First-principles data

Ta₅Cr₄Fe (P4/mmm) by DFT (r2SCAN) -> maximum spin moment within an atomic sphere 1.26 Bohr magnetons
PdAuF₄ (C2/c) by DFT (r2SCAN) -> density of states at the Fermi level 0.31 per eV per atom
Ca₂Au₄Zn₃Ge (P4̄m2) by DFT (r2SCAN) -> N(EF) including spin-orbit coupling 0.36 per eV per atom
K3Pu2ZrTe6 (C2/m) by r2SCAN+rVV10 -> centroid of the occupied Zr 4d PDOS (E_VBM = 0) -2.87 eV, occupation n_5s per Te atom 1.7, centroid of the occupied Te 5s PDOS (E_VBM = 0) -11.16 eV, occupation n_5p per Te atom 4.7, centroid of the occupied Te 5p PDOS (E_VBM = 0) -2.77 eV
Cs₂PdAs₂ (Cmcm) by r2SCAN+rVV10 -> conduction-band effective mass 0.83 m_0
Mg₂Ag₂Al (Immm) by DFT (r2SCAN) -> density of states at the Fermi level 0.28 per eV per atom
La3Rh2Au4 (C2/m) by DFT (r2SCAN) -> ε2^inter(3 eV) 10, ε2^inter(5 eV) 8.4
NbGe₂ (P6₄22) by DFT (r2SCAN) -> elastic constant C11 288 GPa, elastic constant C12 70.1 GPa, elastic constant C13 73.9 GPa, elastic constant C33 396 GPa, elastic constant C44 112 GPa
La3Pd2In3 (P-62m) by DFT (r2SCAN) -> Bader volume averaged over La sites 23.2 Å3, Bader volume averaged over Pd sites 25.8 Å3, Bader volume averaged over In sites 30.5 Å3
Co3FeS8 (R-3) by DFT (r2SCAN) -> occupation n_3d per Co atom 7.7, occupied Co 3d band center relative to the Fermi level -2.12 eV, occupation n_3d per Fe atom 6.8, occupied Fe 3d band center relative to the Fermi level -2.00 eV, occupation n_3p per S atom 4.3, occupied S 3p band center relative to the Fermi level -5.29 eV
CdSb₂F₈ (C2/m) by r2SCAN+rVV10 -> Bader volume averaged over Cd sites 14.4 Å3, Bader volume averaged over Sb sites 17.8 Å3, Bader volume averaged over F sites 14.6 Å3
Li₄V₂OF₇ (Cm) by r2SCAN+U -> electron effective mass for density of states calculations 29 m_0, conduction band effective density of states Nc at 300 K 4e+21 cm^-3, gap to the next-higher conduction band in the same spin channel 2.29 eV, hole density-of-states effective mass 23 m_0, VB effective density of states at 300 K 2.8e+21 cm^-3, spacing between the uppermost valence band and the next one of like spin 0.51 eV
Ir₂ZnAl₈ (C2/m) by DFT (r2SCAN) -> ρλ figure of merit along the worst transport axis 28.3 ×10⁻¹⁶ Ω m²
VCoGa2 (P4/mmm) by DFT (r2SCAN) -> Bader volume averaged over V sites 11.9 Å3, Bader volume averaged over Co sites 11.9 Å3, Bader volume averaged over Ga sites 13.6 Å3
C₁₂H₁₂NaO₁₂Tb (C222₁) by r2SCAN+rVV10 -> principal component of the electric field gradient at the sodium site -0.67 ×10²¹ V/m², asymmetry parameter η of the Na EFG tensor 0.27, Na quadrupolar coupling magnitude 1.68 MHz, position of the highest-frequency peak in the sodium NQR spectrum 0.848 MHz
Cs₄HSeCl (I4mm) by r2SCAN+rVV10 -> first-neighbor distance r(Cs–H) 2.79 Å, first-neighbor distance r(Cs–Se) 3.46 Å, first-neighbor distance r(Cs–Cl) 3.50 Å
Y3VFe8 (R3m) by DFT (r2SCAN) (remark: metallic, and in good metals electrons carry most of the heat) -> ratio of bulk to shear moduli (K/G) 1.73, longitudinal wave speed cL 5.30 km/s, transverse speed of sound 3.03 km/s, average sound velocity 3.37 km/s, ΘD 399 K, lower limit of lattice thermal conductivity 1.0 W m⁻¹ K⁻¹
TiNbO₄ (P1̄) by r2SCAN+U -> elastic constant C45 20.8 GPa, elastic constant C46 -0.6 GPa, elastic constant C56 2.4 GPa
C6H3O2NCl2 (P-1) by r2SCAN+rVV10 -> electron effective mass along an axis tilted 13 degrees from [011̄] 3.6 m_0, conduction-band effective mass 14° off the bc-plane normal 5.3 m_0, electron effective mass along an axis tilted 17 degrees from [011] 19 m_0
K2In2GeO6 (C2/m) by DFT (r2SCAN) -> first-neighbor distance r(Ge–O) 1.93 Å, first-neighbor distance r(In–O) 2.18 Å, first-neighbor distance r(K–O) 2.69 Å
Sn3Sb (P4/mmm) by r2SCAN+rVV10 -> density of states at the Fermi level 0.55 per eV per atom
Rh₆Sn₅B₂ (P6̄2m) by DFT (r2SCAN) (remark: metallic, and in good metals electrons carry most of the heat) -> κel at 300 K from the Wiedemann–Franz relation 37 W m⁻¹ K⁻¹, ratio of bulk to shear moduli (K/G) 2.20, longitudinal wave speed cL 5.22 km/s, transverse speed of sound 2.78 km/s, average sound velocity 3.10 km/s, ΘD 365 K, lower limit of lattice thermal conductivity 0.94 W m⁻¹ K⁻¹
Ba₃Fe(BO₃)₃ (R3̄) by r2SCAN+U -> principal component of the electric field gradient at the barium site -10.8 ×10²¹ V/m², asymmetry parameter η of the Ba EFG tensor 0.38, Ba quadrupolar coupling magnitude 61.4 MHz, position of the highest-frequency peak in the barium NQR spectrum 31.4 MHz, principal component of the electric field gradient at the boron site 2.69 ×10²¹ V/m², asymmetry parameter η of the B EFG tensor 0.14
PtPuBr₆ (C2/m) by r2SCAN+rVV10 -> conduction-band effective mass 5.00 m_0